The (110) facet of AgUCsSe₃ (Cmcm, No. 63) (4.0 Å thick layer) was studied in PBEsol, where its largest spin moment on one atom equals 1.970 μB.

Within M06-SX, a calcium dopant on an yttrium site in ThSi2-type YSi₂ (I4₁/amd, No. 141) (1 out of 10) is found to have a density of states within about 0.4 eV of the Fermi level of 0.318 states/eV per atom.